## a 6-atom Re cluster on Al(111), lowest heaped or upright form
r2SCAN+rVV10 results
shortest Re-Re distance within the cluster: 2.34 Å
shortest distance to a surface Al atom: 2.47 Å
net Hirshfeld spin moment on the cluster: 1.2 μB
adhesion energy against the free cluster frozen in this shape (positive if bound): 12.99 eV

## a 5-atom Re cluster on Cu(100), lowest flat-lying form
r2SCAN+rVV10 results
shortest Re-Re distance within the cluster: 2.33 Å
shortest distance to a surface Cu atom: 2.51 Å
net Bader charge on the cluster: 0.09 e
net Hirshfeld spin moment on the cluster: 3.3 μB
adhesion energy against the free cluster frozen in this shape (positive if bound): 13.89 eV

## Re_2 on the α-cristobalite SiO<sub>2</sub>(101) surface, surface F concentration 4.9 nm⁻², lowest flat-lying form
r2SCAN+rVV10 results
shortest Re-Re distance within the cluster: 2.06 Å
shortest distance to a surface F atom: 2.87 Å
net Bader charge on the cluster: 0.11 e
net Hirshfeld spin moment on the cluster: 1.9 μB
adhesion energy against the free cluster frozen in this shape (positive if bound): 0.44 eV

## cluster of 3 rhenium atoms on an octahedrally coordinated (1T) SnS<sub>2</sub> monolayer, lowest form found, including any reaction with the surface
r2SCAN+rVV10 results
remark: it reacts with the surface, and a lower structure may well be missing
shortest Re-Re distance within the cluster: 2.54 Å
shortest distance to a surface S atom: 2.30 Å
net Bader charge on the cluster: 1.60 e
net Hirshfeld spin moment on the cluster: 0.4 μB
adhesion energy against the free cluster frozen in this shape (positive if bound): 13.98 eV